formula  symmetry  system  functional  remark  result
Rb3Sc2Cl9  R-3c  -  HSE  -  calculated energy gap 5.31 eV
Ni4U3Si4  Immm  -  r²SCAN  -  maximum magnetic moment on an individual atom 2.13 μ_B; magnetisation μ0M 0.01 T; unsigned degree of spin polarisation at EF 4 %; lowest energy among non-FM spin configurations, referenced to FM -26 meV per magnetic atom
NdK3As2S8  C2/c  -  r2SCAN+rVV10  4f moments left out  total magnetic moment per atom 0.00 Bohr magnetons per atom
AgIn3As2Te2  C2  -  HSE06+D3  -  calculated smallest valence-to-conduction band separation at the same k-point 0.66 eV; calculated energy gap including spin-orbit interaction 0.53 eV; crystallographic density Dx 5.98 g/cc; ΔE vs. competing phases 45 meV/atom
Sr8Zr7MoO24  P-1  -  r2SCAN0  -  volume 13.6 A^3/atom
corundum-type Nb2Mg4O9  -  -  r²SCAN  -  relative area of the {0001} form in the equilibrium morphology 10.5 %
Ga3Co2Ti3  P-4m2  -  r²SCAN  -  crystallographic density Dx 6.94 g/cc; ΔE vs. competing phases 91 meV/atom; cohesive energy 4.43 eV per atom; DOS(EF) 0.21 per eV per atom
(001)-oriented SnBaP surface  P4/nmm  -  r²SCAN  -  surface formation energy 0.33 J m-2
LaMnSi2  Cmcm  neutral Mn vacancy, Mn-rich  r²SCAN  -  ΔEf 1.51 eV
(10-12)-oriented GaSmCa surface  P63/mmc  -  r²SCAN  -  surface formation energy 0.92 J m-2
CuBSeS  Cc  -  HSE  -  calculated energy gap 2.37 eV
Zr4Li2O9  P-3c1  -  derived from HSE06, and from the study of self-trapping (r2SCAN, with the carrier's self-interaction removed), with any spin-orbit correction  -  calculated energy gap, corrected for any spin-orbit coupling, minus the depth of the self-trapped hole (STH) state measured from the VBM 4.11 eV
InSr2LiGe2  Pnma  -  r2SCAN+rVV10  -  total magnetic moment per atom 0.00 Bohr magnetons per atom
LuAg2  I4/mmm  -  RPA on RPBE's orbitals, for r2SCAN's lowest face  -  RPA surface energy 1.29 J m-2
thortveitite-type Mg2As2O7  C2/m  -  HSE  -  total magnetic moment per atom 0.00 Bohr magnetons per atom
Cu8Zn16Al7BS32  I-42m  -  B3LYP  -  total magnetic moment per atom 0.00 Bohr magnetons per atom